formula, case, functional, remark, thermodynamic charge-state transition energy (0/-2) measured from the valence band top of amorphous Al2O3 [eV]
V_O near the a-Al2O3/a-SiO2 interface, "2.1 Å deep in the a-Al2O3 layer measured from interface 2, bonded to 3 Al", TASK, one site in one model; the same calculation in HSE06 missed its lab check, 4.68